DFT results

According to r²SCAN, La$_{2}$Fe$_{2}$Co$_{15}$ [R$\bar{3}$m] has a theoretical electronic band gap of 0.00 eV. According to HSE, Rb$_{3}$SeS$_{2}$ [P$\bar{6}$2m] has a theoretical electronic band gap of 2.12 eV. At the r2SCAN0 level, PbTaF$_{7}$ [P2$_{1}$/m] shows a theoretical electronic band gap of 7.96 eV. According to an optimally tuned hybrid with spin-orbit coupling, NaGe2N3 [Cmc21] has a theoretical electronic band gap of 4.58 eV. According to r²SCAN, Hf$_{4}$NiIr [I422] has a theoretical electronic band gap of 0.00 eV. At the G0W0 with spin-orbit coupling level, LaGaTe$_{2}$ [P2$_{1}$/m] shows a theoretical electronic band gap of 1.61 eV. At the HSE level, Sb$_{4}$Te$_{3}$S$_{3}$ [R3m] shows a theoretical electronic band gap of 0.46 eV. At the HSE level, cubic Rb$_{2}$KGaF$_{6}$ shows a theoretical electronic band gap of 8.46 eV.